DFT results

Ba2AgAuP2 [P-6m2] was studied in r2SCAN+SOC, where its calculated band gap equals 0.0 eV.